Calculated properties

Formula	Symmetry	System	Functional	Remark	Formation enthalpy [eV]
yttrium tin telluride (Y$_5$SnTe$_4$)	I4/m	neutral antisite yttrium on the tellurium sublattice ($\mathrm{Y_{Te}}$), 30-atom cell, from the pure elements	WC	doubtful: it includes the strain energy of another functional's geometry	5.25
strontium lanthanum tin oxide (Sr$_2$La$_4$Sn$_3$O$_2$)	I4/mmm	neutral strontium monovacancy ($\mathrm{V_{Sr}}$), 33-atom cell, from the pure elements	hybrid DFT (HSE06)	doubtful: it includes the strain energy of another functional's geometry	3.49